DFT results

Formula  Space group  Case  Method  Remark  Result
MoF6 adsorbed on fluorinated rutile SnO2(110), with 4.7 terminal F and 4.7 bridging F per nm²  -  coverage 0.78 per nm², intact  r²SCAN+rVV10  -  shortest nonbonded distance from adsorbate Mo to surface F 3.42 Å; largest change in Mo-F bond length on adsorption 0.011 Å
W replacing Si at the Σ = 5 (310)[001] symmetrical tilt grain boundary in C1 (fluorite) CoSi2  -  1.12 solute atoms per nm²  PBEsol  not checked against measurements; a lower structure may exist  segregation energy from the same sort of site in bulk CoSi2 (negative if bound) (most stable site) -0.57 eV
amorphous InZnO_x (In/Zn = 1/3)  -  O atom (bonded to 3 In and 1 Zn; 3.28 Å from the defect) at an O vacancy holding two H (charge 0; as two H on metals; the missing O was bonded to 4 Zn; nearest metals Zn at 1.7 Å, Zn at 2.0 Å, Zn at 2.5 Å, Zn at 3.1 Å and Zn at 3.4 Å)  r²SCAN  such values missed their lab check; a learned potential made the glass; includes a lasting rearrangement of the glass  quadrupole coupling C_Q of ¹⁷O 2.88 MHz; field-gradient asymmetry η 0.65
α-cristobalite SiO2(101) with a single-silanol density of 4.9 nm⁻²  -  band of the O-H stretch of weakly hydrogen-bonded OH bonded to Si (the lower in wavenumber of 2 such; 3 modes per cell) at the reacting site before the step O-SiMe3* + BCl3 → O-BCl2* + SiMe3Cl (earlier: SiMe3(NMe2) binds at O-H and loses NMe2 as HNMe2), 1.6 nm² cell  PBEsol  not checked against measurements; rough, from few k-points  infrared intensity (per cell, summed over both in-plane directions) 1600 km/mol
oxygen interstitial defect in amorphous In-Ga-Zn oxide of metal composition In:Ga:Zn = 1:3:2  -  at a site where it rests at charge 0 as a peroxide ion, with O bonded to Ga at 1.88 Å, Zn at 2.05 Å, and O bonded to Zn at 2.13 Å, In at 2.21 Å  HSE06  a learned potential made the glass; not checked against measurements, and a related check on crystals missed; one site in one model; includes a lasting rearrangement of the glass  transition level above valence band (0/-2) 1.73 eV
heavily oxygen-doped SiGe (F-43m, 1.5×10²¹ dopant atoms/cm³ on 6.25% of the germanium sites)  -  ordered alloy, periodic array of neutral dopants, at the undoped r2SCAN lattice, site symmetry mm2, no spin-orbit coupling  HSE06 on r²SCAN geometries  not checked against measurements; the host is distorted throughout the cell  band velocity relative to the undoped band's (corrected for the array's band folding, valence band, at the level that one hole per dopant would reach) 0.93; spectral weight kept by the unfolded band (valence band, at the level that one hole per dopant would reach) 66 %; share of the band on O (valence band, at the level that one hole per dopant would reach) 0.9 %; share of the band on the replaced atom before doping (valence band, at the level that one hole per dopant would reach) 3.7 %
amorphous InZnO_x (In/Zn = 5/1)  -  O atom (bonded to 4 In; 3.46 Å from the defect) at interstitial H (charge +1; as a hydroxyl; nearest metals In at 2.6 Å, In at 2.8 Å, In at 2.9 Å, In at 2.9 Å and In at 3.1 Å)  LAK on r²SCAN geometries  such values missed their lab check; a learned potential made the glass  quadrupole coupling C_Q of ¹⁷O -3.22 MHz
gaseous Rh(NH2)F5  -  -  ωB97M-V//ωB97X-D3(BJ)  spin-contaminated  ground-state spin multiplicity 2
rhombohedral gallium sesquioxide  R-3c, no. 167  corundum-type structure, in shear on (0001) along [1-100], other stresses relaxed  HSE06 on r²SCAN geometries  on a coarse k-mesh that may miss the band edges  band gap (at r2SCAN's highest stress) 3.96 eV
rhombohedral barium metatitanate  -  interstitial Au atom, with the pure elements as reservoirs  rev-vdW-DF2 with HSE06 band edges  a lower state may be missing; not checked against measurements  formation energy with Fermi level in mid gap 5.76 eV; most stable charge with Fermi level in mid gap 3 e
polar orthorhombic (Pca21) HfO2 with Sc on 12.5% of the cation sites and Mo on 6.25% of the cation sites  -  stress-free, one quasi-random Hf26Sc4Mo2O64 cell, single domain, axis 1 the long one and 3 along the polarization as counted from fluorite  HSE06  not checked against measurements  piezoelectric constant d33 -2.6 pm/V; piezoelectric constant d31 -9.8 pm/V; piezoelectric constant d32 -1.6 pm/V; piezoelectric constant d15 -8.7 pm/V; piezoelectric constant d24 4.6 pm/V; piezoelectric constant d33,f of a clamped film (along c) -4.71 pm/V
rutile germanium(IV) oxide  -  Sb at the Ge position adjacent to Si at the Ge position, charge +1, atom: Si with 6 O at 1.76 to 1.85 Å, part of the defect  HSE06 ΔSCF on r²SCAN geometries  such values missed their lab check; the frozen core may make Si's shifts 10 to 20% too large  core-level Si 2p binding-energy shift (relative to Si on Ge's site at charge 0) 0.39 eV
a-ZrF4  -  reaction Zr* + F* + H2(g) → ZrH* + HF(g) at a top Zr atom (originally bonded to 6 F), 1.39 nm² cell  RPBE//r²SCAN+rVV10  not checked against measurements; one site of one small amorphous model  reaction energy of the ligand's uptake 1.67 eV
cubic ScAl  Pm-3m, no. 221  unsupported Ø 0.77 nm nanowire with [111] axial orientation, made, 14 atoms per repeat, as Al7Sc7, 300 K, current along the wire, by projection on atomic spheres  r²SCAN  partly reconstructed from the ideal cut; magnetic here, unlike the bulk, perhaps spuriously; very sensitive to the Fermi level  share of the ballistic conductance (on the undercoordinated atoms) 81.0 %
hexagonal dipalladium silicide  P-62m, no. 189  Mg at the Pd position, the lowest of the inequivalent sites, rich limits set by the pure elements or spontaneous vacancies, ignoring other compounds  PBEsol on r²SCAN geometries  not checked against measurements  solution energy (Pd-rich, Mg from bulk Mg) 0.10 eV; solution energy (Si-rich, Mg from bulk Mg) -1.05 eV
chlorinated monoclinic HfO2(-111), with 9.2 Cl per nm²  -  reaction Hf* + 4 Cl* + 4 CH3COOH(g) → Hf vacancy + Hf(CH3COO)4(g) + 4 HCl(g) at a top Hf atom (originally bonded to 4 O and 3 Cl), 1.31 nm² cell  HSE06-D3(BJ)//r²SCAN+rVV10  r2SCAN+rVV10 missed its lab check on which materials etch; includes the strain of a crowded layer; may include a rearrangement of the surface  overall reaction energy per atom removed 1.74 eV